Compound & Case & Method & Remark & Energy change of the surface reaction, each species adsorbed on its own [eV] \\
\hline
H₂O₂* → 2 OH* on PF₃-precovered Rh(111) (3.0 PF₃/nm²) & surface cell area 1.01 nm² & RPBE//rev-vdW-DF2 & not checked against measurements & -2.35 \\